DFT results

r2SCAN meta-GGA predicts that an O atom (bonded to 1 In and 2 Ga at 1.83 to 2.20 Å) in a-InGaZnO₄ (low density, 5.53 g/cc) (quenched structure 5, no defects) (remark: such values missed their lab check; a learned potential made the glass) has a ¹⁷O QCC (C_Q) of 5.85 MHz and a ηQ of 0.50. r2SCAN on HSE06 geometries predicts that the O-Sn pair (Oᵢ–Sn_Si) in alpha-quartz silica [P3₂21] (charge +1, spin 1/2, about C1 symmetry, nucleus: O with 1 O at 1.32 Å and 1 Sn at 2.20 Å, part of the defect and with the most spin) has a quadrupolar coupling constant χ of oxygen-17 of 14.7 MHz and a site spin magnetisation (Voronoi-cell integration) of 0.558 electrons.